With DFT (r2SCAN), we obtain for vanadium iron carbide (V3Fe3C) (Fd-3m, No. 227) a site magnetic moment (max.) of 2.50 μB, a saturation magnetic polarisation Js of 0.67 T, a spin polarization ratio at the Fermi energy (absolute value) of 6 % and an energy by which FM order is favored over the best competing order of 90 meV per magnetic atom.